Calculated properties

Q: What does transition-state theory on optB88-vdW//r²SCAN+rVV10 give for tris(methylcyclopentadienyl)yttrium adsorbed on a full inhibitor layer of aniline (bound by aniline + OH* → C6H6N* + H2O; 4.2 per nm²) on amorphous HfO2 surface with an OH density of 6.7 nm⁻² (in-plane cell area 1.19 nm², pressure of the gas 10 Pa) (remark: not checked against measurements; one patch of a glass that a learned potential made; with estimated vibrations)?
A: The base-10 logarithm of the equilibrium fractional coverage of the intact adsorbate at 250 °C, without reactions is -4.6.